At the DFT (PBEsol) level, a P substitutional on Se in CdIn2Se4 (cadmium indium selenide) (#111) (1 out of 16) shows a substitution energy of 2.0 eV.
According to PET-OMat-S (machine-learned potential), Ge substituting for Si in MgSiTe3 (R3m) (1 in 7) (remark: doubtful: it includes the strain energy of another functional's geometry) has a substitution energy of -0.2 eV.
According to DFT (PBE), a Sn substitutional on Ga (site 3 of 3) in ordered In0.25Ga0.75N (#156) (1 out of 12) (remark: doubtful: it includes the strain energy of another functional's geometry) has a substitution energy of 1.7 eV.
At the DFT (PBEsol) level, a Ru substitutional on Fe in FeCu4Al5 (#123) (1 out of 4) shows a substitution energy of -0.6 eV.
At the DFT (LDA) level, an I substitutional on Se (site 2 of 2) in ordered ZnS0.5Se0.5 (#156) (1 out of 8) (remark: doubtful: it includes the strain energy of another functional's geometry) shows a substitution energy of 1.9 eV.
According to DFT (LDA), a Bi substitutional on S (site 1 of 3) in ordered WSe1.25S0.75 (#8) (1 out of 6) (remark: doubtful: it includes the strain energy of another functional's geometry) has a substitution energy of 3.1 eV.
At the DFT (PBEsol) level, a Ga substitutional on Si (next to 2 Ge, 3 Mo, 3 Si and 2 W) in W2MoGe2Si4 (#8) (1 out of 12) shows a substitution energy of 0.5 eV.
According to PBE+D3(BJ), a Ga substitutional on Zn in ZnO (zinc oxide) (#216) (1 out of 16) (remark: doubtful: it includes the strain energy of another functional's geometry) has a substitution energy of -0.2 eV.